DFT results

When an unsupported (001) nanosheet comprising 4 cationic layers of orthorhombic Pca21-Hf0.5Zr0.5O2 (2 F in place of one O at a substitution density of 2 per 26 Å² on each surface, polar axis [001], Hf and Zr occupying alternate planes, face polarity assigned from the original cut) is calculated with r2SCAN on r2SCAN+rVV10 geometries (remark: not checked against measurements; the film left that phase as it relaxed, and what it became depends on the search), the area-normalized excess energy ΔE/2A (average of both faces, relative to the crystal and free HF and H2O at 0 K) is -1.600 J/m2, the formation energy relative to bulk monoclinic P21/c and gas-phase HF and H2O at 0 K is -604.8 meV per cation and the vacuum-level shift on going from the negatively to the positively polarised face is 0.00 eV.